Computed values

Y₆W₀.₂₅Te₀.₇₅O₁₂ (No. 148), random alloy | r2SCAN | V/N 13.6 Å^3/atom
Ag₀.₃₇₅Cu₀.₆₂₅AlSe₂ (No. 122), random alloy | r2SCAN | mean separation between nearest-neighbor copper and selenium atoms 2.44 Å | mean separation between nearest-neighbor silver and selenium atoms 2.63 Å